Simulation summary

1. NiPt4RuGe4 in #38: PET-OMat-S (machine-learned potential) softest optical mode frequency at q = 0 (negative if unstable) 63.84 cm^-1
2. K2SnAs2 in Ibam, +0.8% uniaxial strain along [010]: hybrid DFT (HSE06) calculated VBM–CBM gap 1.63 eV